Computed values

We ran r2SCAN on La on Ca's site in CaF2 (Fm-3m) and found that its net atomic charge of La from Bader analysis, defect charge state +1 is 2.36 e.